Crystal  Symmetry  Case  Method  Remark  Result
TaRhNiZn  I-4m2  on the lattice of TaRhPtZn  r2SCAN meta-GGA  -  ⟨d_NN⟩ 2.735 Å; average nearest-neighbor distance at the 12-coordinate Ni site 2.763 Å
Y4Li2InGa  R-3m  on the lattice of Y4Ag2InGa  r2SCAN meta-GGA  -  ⟨d_NN⟩ 3.100 Å; average nearest-neighbor distance at the 14-coordinate Li site 3.377 Å
LaMn2In2B  P4/mmm  on the lattice of LaRu2In2B  r2SCAN meta-GGA  -  ⟨d_NN⟩ 2.485 Å; average nearest-neighbor distance at the 2-coordinate Mn site 2.155 Å
Ni-Au-In-Bi compound NiAu2InBi  P3m1, no. 156  constrained to the PdAu2InBi lattice  r2SCAN meta-GGA  -  ⟨d_NN⟩ 2.661 Å; avg. 1NN shell distance (Ni site) 2.804 Å
Ni-Pt-Cu compound Ni4Pt4Cu  I4/mmm, no. 139  (110) in-plane biaxial strain of +3%, no out-of-plane cell relaxation  DFT (PBEsol)  -  ⟨d_NN⟩ 2.613 Å; shortest Cu nearest-neighbour distance 2.656 Å; maximum distance from Cu to its first-shell neighbors 2.739 Å
titanium vanadium nitride TiVN2  R-3m, no. 166  under uniaxial strain of +2.4% in the [11-20] direction, other dimensions fixed  r2SCAN meta-GGA  -  ⟨d_NN⟩ 2.083 Å; shortest Ti nearest-neighbour distance 2.092 Å; maximum distance from Ti to its first-shell neighbors 2.116 Å
Li-Mg compound Li3Mg  Fm-3m, no. 225  constrained to the Li3Tl lattice  DFT (PBEsol)  -  ⟨d_NN⟩ 2.848 Å; average nearest-neighbor distance at the 8-coordinate Mg site 2.848 Å
Co-Ni-Al compound CoNi5Al  I4mm, no. 107  constrained to the CoCu5Al lattice  DFT (PBEsol)  -  ⟨d_NN⟩ 2.504 Å; average nearest-neighbor distance at the 12-coordinate Ni site 2.548 Å
barium hafnium manganese oxide Ba3HfMn2O9  P-3m1, no. 164  +3% shear, axes [0001] and [11-20]  r2SCAN meta-GGA  -  ⟨d_NN⟩ 2.101 Å; shortest Ba nearest-neighbour distance 2.720 Å; maximum distance from Ba to its first-shell neighbors 2.918 Å
Rb2I3BrF2  I4mm, no. 107  constrained to the Cs2I3BrF2 lattice  r2SCAN meta-GGA  -  ⟨d_NN⟩ 2.613 Å; average nearest-neighbor distance at the 4-coordinate Rb site 3.111 Å
K2NiF4-type Ca2GeO4  I4/mmm  +1.5% uniaxial strain along [110], other dimensions held  HSE06 hybrid DFT  -  ⟨d_NN⟩ 1.994 Å; shortest Ca nearest-neighbour distance 2.275 Å; maximum distance from Ca to its first-shell neighbors 2.686 Å
Nb-Ir-Pd compound Nb5Ir4Pd  P4/mmm, no. 123  under uniaxial strain of +2% in the [001] direction, other dimensions fixed  r2SCAN meta-GGA  -  ⟨d_NN⟩ 2.812 Å; shortest Ir nearest-neighbour distance 2.789 Å; maximum distance from Ir to its first-shell neighbors 2.852 Å
cesium copper arsenide CsCuAs  C2/m, no. 12  (100) in-plane biaxial strain of -1.5%, no out-of-plane cell relaxation  r2SCAN meta-GGA  doubtful: the k-mesh, or the interpolation on it, may be too coarse  ⟨d_NN⟩ 2.712 Å; shortest Cu nearest-neighbour distance 2.305 Å; maximum distance from Cu to its first-shell neighbors 2.488 Å
Sr2CrSbO6  C2/m, no. 12  magnetic ordering: UUD  DFT (PBEsol)  -  ⟨d_NN⟩ 2.084 Å
W-Re compound W8Re  I4/mmm, no. 139  constrained to the Nb8Re lattice  DFT (PBEsol)  -  ⟨d_NN⟩ 2.805 Å; avg. 1NN shell distance (W site) 2.929 Å
TaSi2  Pnma  on the lattice of MoSi2  r2SCAN meta-GGA  -  ⟨d_NN⟩ 2.453 Å; average nearest-neighbor distance at the 9-coordinate Ta site 2.606 Å
chromium cobalt germanide CrCo2Ge  Fm-3m, no. 225  (110) in-plane biaxial strain of -4.5%, no out-of-plane cell relaxation  DFT (PBEsol)  -  ⟨d_NN⟩ 2.339 Å; shortest Co nearest-neighbour distance 2.338 Å; maximum distance from Co to its first-shell neighbors 2.415 Å
lanthanum platinum germanide LaPtGe2  Cmcm, no. 63  under uniaxial strain of +3.6% in the [010] direction, other dimensions fixed  r2SCAN meta-GGA  -  ⟨d_NN⟩ 2.737 Å; shortest Ge nearest-neighbour distance 2.518 Å; maximum distance from Ge to its first-shell neighbors 2.589 Å
rutile-type RuO2  -  +6.75% shear, axes [100] and [001]  r2SCAN meta-GGA  -  ⟨d_NN⟩ 1.938 Å; shortest O nearest-neighbour distance 1.938 Å; maximum distance from O to its first-shell neighbors 2.006 Å
lanthanum oxide La2O3  P-3m1, no. 164  constrained to the Pu2O3 lattice  DFT (PBEsol)  -  ⟨d_NN⟩ 2.317 Å; average nearest-neighbor distance at the 7-coordinate La site 2.402 Å
C10H10AuN2Se8  P-1, no. 2  constrained to the C10H10AuN2S8 lattice  r²SCAN+D3(BJ)  -  ⟨d_NN⟩ 1.392 Å; avg. 1NN shell distance (Se site) 1.879 Å
Al4PAs3  Amm2, no. 38  constrained to the Ga4PAs3 lattice  r2SCAN meta-GGA  -  ⟨d_NN⟩ 2.411 Å; average nearest-neighbor distance at the 4-coordinate Al site 2.430 Å
Hf-Mn-Cu compound Hf5Mn4Cu  P4/mmm, no. 123  under uniaxial strain of +2.4% in the [110] direction, other dimensions fixed  DFT (PBEsol)  -  ⟨d_NN⟩ 2.696 Å; shortest Mn nearest-neighbour distance 2.653 Å; maximum distance from Mn to its first-shell neighbors 2.773 Å
Pt-Ti-Al compound PtTi4Al5  P4/m, no. 83  under uniaxial strain of +2.4% in the [001] direction, other dimensions fixed  r2SCAN meta-GGA  -  ⟨d_NN⟩ 2.695 Å; shortest Pt nearest-neighbour distance 2.599 Å; maximum distance from Pt to its first-shell neighbors 2.599 Å
zirconium tungsten chromium carbide ZrWCrC  P-6m2, no. 187  constrained to the ZrTaCrC lattice  r2SCAN meta-GGA  -  ⟨d_NN⟩ 2.320 Å; average nearest-neighbor distance at the 12-coordinate W site 3.041 Å
Pb2SeS  P4/mmm  +1.5% shear strain between [001] and [110]  HSE06 hybrid DFT  -  ⟨d_NN⟩ 3.036 Å; shortest Pb nearest-neighbour distance 3.036 Å; maximum distance from Pb to its first-shell neighbors 3.038 Å
Hf-Ni-Ga-Bi compound Hf2Ni2GaBi  P-4m2, no. 115  constrained to the Hf2Pt2GaBi lattice  r2SCAN meta-GGA  -  ⟨d_NN⟩ 2.724 Å; average nearest-neighbor distance at the 8-coordinate Ni site 2.731 Å
molybdenum tungsten oxide Mo3WO12  Cm, no. 8  (001) in-plane biaxial strain of +3%, no out-of-plane cell relaxation  r²SCAN+rVV10  -  ⟨d_NN⟩ 1.775 Å; shortest Mo nearest-neighbour distance 1.672 Å; maximum distance from Mo to its first-shell neighbors 2.261 Å
tin platinum sulfide SnPtS4  C2/m, no. 12  constrained to the SnPtSe4 lattice  r²SCAN+rVV10  -  ⟨d_NN⟩ 2.462 Å; average nearest-neighbor distance at the 3-coordinate S site 2.532 Å
calcium copper tungsten oxide Ca2CuWO6  C2/m, no. 12  constrained to the Sr2CuWO6 lattice  r2SCAN meta-GGA  -  ⟨d_NN⟩ 2.021 Å; average nearest-neighbor distance at the 7-coordinate Ca site 2.540 Å
Cd3ZnS2Te2  R3m  +1% biaxial strain in the (0001) plane, other dimensions held  HSE06 hybrid DFT  -  ⟨d_NN⟩ 2.563 Å; shortest Cd nearest-neighbour distance 2.544 Å; maximum distance from Cd to its first-shell neighbors 2.847 Å
InAl4As4Sb  I-4m2, no. 119  constrained to the GaAl4As4Sb lattice  r2SCAN meta-GGA  -  ⟨d_NN⟩ 2.473 Å; average nearest-neighbor distance at the 4-coordinate In site 2.585 Å